According to DFT-PBE, Sc₂InAlGaN₅ (Imm2, no. 44) (remark: doubtful: it includes the strain energy of another functional's geometry) has an enthalpy of formation of -0.9 eV per atom.
According to PBEsol+D3, GaAl₃PSb₂As (Pm, no. 6) (remark: doubtful: it includes the strain energy of another functional's geometry) has an enthalpy of formation of -0.2 eV per atom.
According to DFT-r2SCAN, WTiMoS₆ (P3m1, no. 156) (remark: doubtful: it includes the strain energy of another functional's geometry) has an enthalpy of formation of -1.1 eV per atom.
According to MACE-MPA-0 (machine-learned potential), MnSb₄ (P1̄, no. 2) has an enthalpy of formation of 0.0 eV per atom.
According to SevenNet-0 (machine-learned potential), alpha-SnO (P4/nmm) (remark: doubtful: it includes the strain energy of another functional's geometry) has an enthalpy of formation of -1.3 eV per atom. Experiment gives it a formation enthalpy of -68.4 kcal/mol (single crystal, 298 K).
At the DFT-r2SCAN level, Ga₆N₃P₂As (P3m1, no. 156) shows an enthalpy of formation of -0.3 eV per atom.
At the r2SCAN+D3(BJ) level, K4ZnAs2 (R-3m) (remark: doubtful: it includes the strain energy of another functional's geometry) shows an enthalpy of formation of -0.6 eV per atom.
At the vdW-DF level, In3Ga2Al3P8 (Cm) shows an enthalpy of formation of -0.5 eV per atom.
At the DFT-PBE level, ordered Ta₀.₅Nb₀.₅Te₄ (P422, no. 89) shows an enthalpy of formation of -0.3 eV per atom.
According to DFT-PBE, SrLa (P6̄m2, no. 187) (remark: doubtful: it includes the strain energy of another functional's geometry) has an enthalpy of formation of 0.2 eV per atom.
At the r2SCAN+D3(BJ) level, Bi₄Sb₄S₆Te₅Se (Pm, no. 6) shows an enthalpy of formation of -0.3 eV per atom.
According to DFT-PBEsol, vacancy-ordered double perovskite Cs₂PtI₆ has an enthalpy of formation of -1.1 eV per atom.
At the AM05 level, LiAlH4 (P-43m) (remark: doubtful: it includes the strain energy of another functional's geometry) shows an enthalpy of formation of -0.1 eV per atom. When LiAlH4 (P21/c) is measured, the formation enthalpy is -116.3 kJ/mol, or -0.2009 eV/atom (298.15 K).
At the DFT-PBEsol level, an ultrathin sheet of W₂ReS₅Se shows an enthalpy of formation of -0.7 eV per atom.
According to DFT (LDA), Ta₂Nb₅WC₂N₆ (I4mm, no. 107) has an enthalpy of formation of -1.1 eV per atom.
According to vdW-DF-cx, CdMg₅Se₆ (P3m1, no. 156) has an enthalpy of formation of -1.2 eV per atom.